Simulation summary

CoZn (P-6m2) | r2SCAN | magnetization M: 0.89 μ_B/atom
LaBiO2 (P-3) | r2SCAN+rVV10 | density: 7.59 g cm⁻³ | energy above the convex hull of competing phases: 111 meV/atom | atomization energy per atom: 5.64 eV atom⁻¹ | total DOS at the Fermi energy: 0.01 per eV per atom
BaV2OTe2 (No. 123) | r2SCAN+rVV10 | magnetization M: 0.00 μ_B/atom
Al2O3 (P4/m) | r2SCAN | formation energy from the elements: -3.17 eV atom⁻¹; vs measured: Al2O3 (phase not stated): formation enthalpy -1669.8 kJ/mol, or -3.4613 eV/atom (298 K)